Calculated properties

r²SCAN predicts that NdRh2Ge2 [I4/mmm] (remark: metallic, and in good metals electrons carry most of the heat) has a bulk/shear modulus ratio of 1.87, a vl of 5.05 km/s, a vt of 2.82 km/s, a mean sound velocity vm of 3.14 km/s, a θD of 356 K and a glass limit of κ_lat of 0.86 W m-1 K-1. r²SCAN gives hexagonal Al12 Rh4 Sr3 [P63/mmc] a shear modulus of 71.4 GPa, a Young's modulus of 175 GPa, a Poisson ratio (ν) of 0.23, a D_calc of 4.95 g/cm3, a bulk modulus of elasticity of 106 GPa and an AU of 0.04. r²SCAN gives ZnGa3Al4 [Pmna] a reflectance at 450 nm of 92 %, a reflectance at 550 nm of 92 %, a reflectance at 633 nm of 92 % and a reflectance at 650 nm of 92 %. r²SCAN predicts that orthorhombic C2 Cr2 La1 [Fddd] has a Cr quadrupolar coupling constant CQ (absolute value) of 10.4 MHz, a highest Cr NQR frequency of 5.19 MHz, an EFG Vzz (C) of -1.27 ×10²¹ V/m² and a ηQ(C) of 0.91. r²SCAN gives cubic Co4 Mg1 Ti1 [F-43m] an unscreened free-carrier plasma energy ħω_p of 4.12 eV, an energy of the lowest-lying plasmon of 12.26 eV, a localised surface plasmon Q factor (−ε1/ε2) for 633 nm light of 0.30, a solar absorptance of an opaque sample of 35 %, a visible transmittance T_vis at a film thickness of 10 nm of 21 % and an average interband ε₂ between 800 and 2500 nm of 57. r²SCAN+U+rVV10 gives tetragonal Cl4 I2 Mo1 Rb2 [I4/mmm] a size of the spin moment per molybdenum atom with spin-orbit interaction included of 1.43 μ_B. r²SCAN predicts that monoclinic Ni2 P1 Si1 [P21/c] has an imaginary part of the dielectric constant due to interband transitions at 0.5 eV of 84, an imaginary part of the dielectric constant due to interband transitions at 0.75 eV of 31, an imaginary part of the dielectric constant due to interband transitions at 1 eV of 20, an imaginary part of the dielectric constant due to interband transitions at 1.25 eV of 15, an imaginary part of the dielectric constant due to interband transitions at 1.5 eV of 16 and an imaginary part of the dielectric constant due to interband transitions at 2 eV of 14. r²SCAN+rVV10 predicts that BaCaCuAl [R3m] has an unscreened free-carrier plasma energy ħω_p of 3.16 eV, a minimum principal-axis bare plasma energy ħω_p,min of 2.14 eV, an energy of the lowest-lying plasmon of 8.83 eV, a localised surface plasmon Q factor (−ε1/ε2) for 633 nm light of 1.1, a solar absorptance of an opaque sample of 35 % and a visible transmittance T_vis at a film thickness of 10 nm of 50 %.